- rhombohedral CsAuF6 (R-3, No. 148), (10-10) surface plane, F termination above a half-occupied layer of F and F: r2SCAN meta-GGA outward shift δz of outer F atoms with respect to mid-slab -0.08 angstrom
- Y4N3 (R-3m), (0001) surface, ending in Y over N: r2SCAN+rVV10 outward shift δz of outer Y atoms with respect to mid-slab 0.01 angstrom
- La2TiO5 (Pnma), (001) surface, ending in O over La: r2SCAN meta-GGA outward shift δz of outer O atoms with respect to mid-slab -0.03 angstrom
- rhombohedral NaBS2 (R-3c, No. 167), (10-11) surface plane, S termination above BS: r2SCAN meta-GGA outward shift δz of outer S atoms with respect to mid-slab -0.03 angstrom
- tetragonal SrAg2Sn2 (I4/mmm, No. 139), (101) surface plane, a half-occupied layer of Sr termination above Ag: r2SCAN meta-GGA outward shift δz of outer Sr atoms with respect to mid-slab -0.49 angstrom
- tetragonal AgZn2AlS4 (I-42m, No. 121), (001) surface plane, a half-occupied layer of Zn termination above 2 S: r2SCAN meta-GGA outward shift δz of outer Zn atoms with respect to mid-slab -1.17 angstrom
- low-cristobalite GaPO4, (110) surface plane, GaO termination above O: r2SCAN meta-GGA outward shift δz of outer Ga atoms with respect to mid-slab -1.36 angstrom, outward shift δz of outer O atoms with respect to mid-slab -1.17 angstrom
- orthorhombic CaLaCuSe2S (Cmcm, No. 63), (001) surface plane, a half-occupied layer of CaCuS termination above Se: r2SCAN meta-GGA outward shift δz of outer Ca atoms with respect to mid-slab -0.87 angstrom, outward shift δz of outer S atoms with respect to mid-slab -0.09 angstrom, outward shift δz of outer Cu atoms with respect to mid-slab -0.27 angstrom
- τ-boride Nb2Co21B6, (100) surface plane, a half-occupied layer of Nb termination above B: r2SCAN meta-GGA outward shift δz of outer Nb atoms with respect to mid-slab -0.28 angstrom
- α-ZnP2O6 (C2/c), (110) surface, ending in O over P: r2SCAN meta-GGA outward shift δz of outer O atoms with respect to mid-slab 0.04 angstrom
- WRu6Al5 (Cmmm), (001) surface, ending in half a plane of Al over 3 Ru: r2SCAN meta-GGA outward shift δz of outer Al atoms with respect to mid-slab -0.21 angstrom
- tetragonal Mg4NiPt3 (I4/mmm, No. 139), (001) surface plane, a half-occupied layer of NiPt termination above 2 Mg: r2SCAN meta-GGA outward shift δz of outer Ni atoms with respect to mid-slab -0.30 angstrom, outward shift δz of outer Pt atoms with respect to mid-slab -0.12 angstrom
- monoclinic Pb2UTeO8 (P2_1/c, No. 14), (010) surface plane, O termination above Pb: r2SCAN meta-GGA outward shift δz of outer O atoms with respect to mid-slab -0.08 angstrom
- HfPd (Pm-3m), (100) surface, ending in half a plane of Pd over Hf: r2SCAN meta-GGA outward shift δz of outer Pd atoms with respect to mid-slab -0.22 angstrom
- triclinic C12H12BN8Tl (P-1, No. 2), (-111) surface plane, N (out of C2N2H) termination above H (out of C2H), CH (out of CH2), C, H, H (out of CH2), 2 H, 2 C (out of C2H), C2NH (out of C2N2H) and N: r2SCAN+rVV10 outward shift δz of outer N atoms with respect to mid-slab -0.08 angstrom
- D019 YAl3, (10-11) surface plane, 2 Al termination above Y: r2SCAN meta-GGA outward shift δz of outer Al atoms with respect to mid-slab -0.14 angstrom
- monoclinic Sc2Zr3C4 (C2/m, No. 12), (101) surface plane, Sc2Zr3C4 termination above Sc2Zr3C4: r2SCAN meta-GGA outward shift δz of outer C atoms with respect to mid-slab -0.07 angstrom, outward shift δz of outer Sc atoms with respect to mid-slab -0.04 angstrom
- BaGaAlTe4 (P4/nbm), (210) surface, ending in BaTe (out of BaGaAlTe2) over Te, GaAlTe (out of BaGaAlTe2) and Te: r2SCAN+rVV10 outward shift δz of outer Ba atoms with respect to mid-slab -0.57 angstrom, outward shift δz of outer Te atoms with respect to mid-slab 0.02 angstrom
- tetragonal LaZn2Al2 (I4/mmm, No. 139), (112) surface plane, Zn termination above LaAl2: r2SCAN meta-GGA outward shift δz of outer Zn atoms with respect to mid-slab -0.18 angstrom
- luzonite Ga3AlAs4 (P-43m, No. 215), (100) surface plane, a half-occupied layer of Ga termination above 2 As: r2SCAN meta-GGA outward shift δz of outer Ga atoms with respect to mid-slab -1.17 angstrom
- AgAl(SO4)2 (C2/m), (110) surface, ending in half a plane of O over S, half a plane of O and 2 O: r2SCAN meta-GGA outward shift δz of outer O atoms with respect to mid-slab -0.01 angstrom
- monoclinic MgV2O6 (C2/c, No. 15), (100) surface plane, O termination above O, V and O: r2SCAN meta-GGA outward shift δz of outer O atoms with respect to mid-slab 0.06 angstrom
- LaMgFe2Al7 (Pbam), (010) surface, ending in Al over LaAl2: r2SCAN meta-GGA outward shift δz of outer Al atoms with respect to mid-slab -0.05 angstrom
- anti-Ruddlesden-Popper Sr4P2O, (101) surface plane, a half-occupied layer of SrO termination above Sr: r2SCAN+rVV10 outward shift δz of outer Sr atoms with respect to mid-slab 0.02 angstrom, outward shift δz of outer O atoms with respect to mid-slab -0.08 angstrom